Computed values

Crystal	System	Theory	Remark	E(+1/0) − E_V, with E_V of amorphous In2O3 [eV]
Sn substituting for In, with H added, near the a-HfO2/a-In2O3 interface	0.3 Å into the a-In2O3 from interface 1	HISS	one site in one model; a metastable level in HSE06; the glass itself may hold the carrier; the same calculation in HSE06 missed its lab check	2.70